First-principles data

| Crystal | Space group | Theory | Remark | Mean electronic dielectric constant ε∞ | Directionally averaged long-wavelength refractive index |
|---|---|---|---|---|---|
| AgCl₂Cs₂F₄Tl | #139 | PBEsol | doubtful | 3.863 | 1.966 |